Formula; Space group; Case; Method; Remark; Result
CuSnSb2; I-42d, #122; -; PBEsol+D3(BJ); -; DOS within ~0.2 eV of EF 0.501 states/eV per atom
Pd7Cu; I4/mmm; on the lattice of Ag7Cu; vdW-DF3-opt2; -; DOS within ~0.2 eV of EF 1.872 states/eV per atom
CaIrO3; P6322; +1.5% biaxial strain in the (0001) plane; r2SCAN+SOC; -; "DOS within ~0.2 eV of EF 0.347 states/eV per atom; avg. in-plane stress (+ = tension) 2.600 GPa"
TiPtAl2; P4/mmm, #123; -; M06-SX; -; "DOS within ~0.2 eV of EF 0.236 states/eV per atom; mean magnitude of the group velocity on the Fermi surface 6.773 10⁵ m/s"
Mn2FeGa; P4/mmm; -; rMS-RPBEl; -; "DOS within ~0.2 eV of EF 0.712 states/eV per atom; mean magnitude of the group velocity on the Fermi surface 2.576 10⁵ m/s; spin polarization ratio near the Fermi energy 38.30 %; maximum local spin moment 2.782 μ_B"
Ta6Mo; I4/mmm, #139; -1.5% (110) biaxial strain; GGA-PBEsol; -; "DOS within ~0.2 eV of EF 1.139 states/eV per atom; E(ε) − E(0) 6.727 meV per atom; avg. in-plane stress (+ = tension) -4.566 GPa"
TaNb2Si2; P4/mbm, #127; +0.8% (110) biaxial strain; GGA-PBEsol; -; "DOS within ~0.2 eV of EF 0.618 states/eV per atom; E(ε) − E(0) 2.113 meV per atom; avg. in-plane stress (+ = tension) 3.065 GPa"
Cu4Al5; P-1; -; GGA-PBEsol; -; DOS within ~0.2 eV of EF 0.300 states/eV per atom
Be2Ge; Fm-3m, #225; -; DFT-LDA; -; "DOS within ~0.2 eV of EF 0.084 states/eV per atom; Hill shear modulus 56.18 GPa; Young's modulus (Voigt–Reuss–Hill average) 142.6 GPa; stiffness matrix element C11 149.8 GPa; stiffness matrix element C12 79.69 GPa; stiffness matrix element C44 77.12 GPa"
Ta3Sn; Pm-3n, #223; under 2 GPa pressure; r2SCAN-L; -; DOS within ~0.2 eV of EF 1.117 states/eV per atom
Co4V2Si3Ge; Amm2, #38; -; r2SCAN+rVV10; -; "DOS within ~0.2 eV of EF 0.775 states/eV per atom; spin polarization ratio near the Fermi energy 27.87 %; maximum local spin moment 2.044 μ_B"
NbFeAs; P-62m, #189; -; PBEsol+SOC; not the ground state; "DOS within ~0.2 eV of EF 0.836 states/eV per atom; maximum local spin moment 0.453 μ_B; maximum magnitude of the site-projected orbital moment 0.018 μ_B"
Ru2NiAl; Fm-3m, #225; under biaxial strain of +1% in the (001) plane, other dimensions fixed; GGA-PBEsol; -; "DOS within ~0.2 eV of EF 1.162 states/eV per atom; mean magnitude of the group velocity on the Fermi surface 2.706 10⁵ m/s; E(ε) − E(0) 3.808 meV per atom; avg. in-plane stress (+ = tension) 4.967 GPa"
Li2CuIn; F-43m, #216; -; DFT-LDA; -; "DOS within ~0.2 eV of EF 0.325 states/eV per atom; mean magnitude of the group velocity on the Fermi surface 9.890 10⁵ m/s"
ZrCuF6; Fm-3m, #225; constrained to the ZrAuF6 lattice; MVS; doubtful: the average over energy may be far from the value at the Fermi level itself, and can even change the other way; DOS within ~0.2 eV of EF 0.570 states/eV per atom
BaNbF6; Fm-3m, #225; constrained to the SrNbF6 lattice; SOGGA; doubtful: the average over energy may be far from the value at the Fermi level itself, and can even change the other way; DOS within ~0.2 eV of EF 1.581 states/eV per atom
Pd2AuIn; P4/mmm, #123; -; r2SCAN+rVV10; -; "DOS within ~0.2 eV of EF 0.173 states/eV per atom; mean magnitude of the group velocity on the Fermi surface 6.468 10⁵ m/s"
Mn2Pb; P-62m, #189; -; SCAN+rVV10; -; "DOS within ~0.2 eV of EF 0.655 states/eV per atom; spin polarization ratio near the Fermi energy -45.78 %; maximum local spin moment 3.756 μ_B"
Y2Co3RuGe4; P-4m2, #115; -; WC; doubtful; DOS within ~0.2 eV of EF 0.539 states/eV per atom
ZrNbMn2Ge2; P4mm, #99; constrained to the ZrNbV2Ge2 lattice; DFT-LDA; -; "DOS within ~0.2 eV of EF 0.678 states/eV per atom; spin polarization ratio near the Fermi energy 15.45 %; maximum local spin moment 2.103 μ_B"
CoFe2Ni5; Cmmm, #65; -; GGA-PBEsol; -; "DOS within ~0.2 eV of EF 0.851 states/eV per atom; spin polarization ratio near the Fermi energy -63.06 %; maximum local spin moment 2.708 μ_B"
manganese silicon nitride; P63/mmc, #194; constrained to the MnCN2 lattice; MS2; -; "DOS within ~0.2 eV of EF 0.252 states/eV per atom; maximum local spin moment 3.055 μ_B"
Ba2RuZnO6; Fm-3m; -; WC; not the ground state; "DOS within ~0.2 eV of EF 0.511 states/eV per atom; spin polarization ratio near the Fermi energy 90.71 %; maximum local spin moment 0.921 μ_B"
Zr3AlC; Pm-3m, #221; -1% (001) biaxial strain; GGA-PBEsol; -; "DOS within ~0.2 eV of EF 0.437 states/eV per atom; E(ε) − E(0) 4.255 meV per atom; avg. in-plane stress (+ = tension) -3.512 GPa"
Ni3AgIn4; Im-3m; +0.75% shear strain between [001] and [110]; GGA-PBEsol; -; "DOS within ~0.2 eV of EF 0.377 states/eV per atom; E(ε) − E(0) 0.122 meV per atom; shearing stress (τ) 0.366 GPa"
NiPtBi3; P21/m, #11; under 6 GPa pressure; r2SCAN+rVV10; -; DOS within ~0.2 eV of EF 0.424 states/eV per atom
Zr4N5; I4/m; -; MS0; -; DOS within ~0.2 eV of EF 0.189 states/eV per atom
Ta4MoIr3; I4/mmm, #139; constrained to the Zr4MoIr3 lattice; r2SCAN+SOC; doubtful: a control may not isolate what it is meant to, or may not be quite as described; DOS within ~0.2 eV of EF 1.040 states/eV per atom
Zr2Ti2Zn; Cmmm, #65; constrained to the Zr2Ti2Ag lattice; HSE; -; DOS within ~0.2 eV of EF 0.774 states/eV per atom
CuNi2Se4; C2/m, #12; -; DFT-LDA; -; DOS within ~0.2 eV of EF 0.609 states/eV per atom
FeCo3Ge; Cmcm; at 4 GPa; vdW-DF2; -; "DOS within ~0.2 eV of EF 0.769 states/eV per atom; spin polarization ratio near the Fermi energy -38.45 %; maximum local spin moment 2.610 μ_B"
ZrNb3CrN5; Imm2, #44; -; TM; -; "DOS within ~0.2 eV of EF 0.419 states/eV per atom; spin polarization ratio near the Fermi energy 0.53 %; maximum local spin moment 2.228 μ_B"